orthorhombic BeSiN2(010)/rock-salt KI(110) junction
functional: r2SCAN+rVV10
work of separation W_sep: 0.432 J m⁻²
minimum distance across the interface d_min: 2.68 Å
interfacial dipole: 1.09 eV

Sb2O3(100) (valentinite type)/Au(111) interface
functional: r2SCAN+rVV10
remark: this method failed a lab check: a work of adhesion's change between two substrates
work of separation W_sep: 0.500 J m⁻²
W_adh (upper limit 2 × metal surface energy): 0.495 J m⁻²
contact angle θ: 127 °

1L-TiS3 contacted by RuAl(110)
functional: r2SCAN+rVV10 with HSE06 band edges
remark: the sheet didn't stay whole; this method failed a lab check: a barrier's change between two contacts, against spectra
Schottky barrier Φn: 0.0339 eV
Schottky barrier Φp: 1.08 eV

YVO4(100) (zircon type)/Rh(111) interface
functional: r2SCAN+rVV10
separation between the metal and substrate slabs: 1.95 Å

TiO2(101) (rutile structure)/Os(0001) interface
functional: r2SCAN+rVV10 with HSE06 band edges
Schottky barrier Φn: 0.860 eV

monoclinic ZnSiO3(100)/tetragonal MgH2(101) junction
functional: r2SCAN+rVV10
work of separation W_sep: 1.68 J m⁻²
minimum distance across the interface d_min: 1.65 Å
interfacial dipole: -0.428 eV

rhombohedral Sb(0001)/rhombohedral MgTiO3(0001) junction
functional: r2SCAN+rVV10
remark: this method failed a lab check: work of separation
work of separation W_sep: 0.365 J m⁻²

hexagonal Ti(0001)/tetragonal Ba4As2O(001) junction
functional: r2SCAN+rVV10
minimum distance across the interface d_min: 2.62 Å
interfacial dipole: 2.57 eV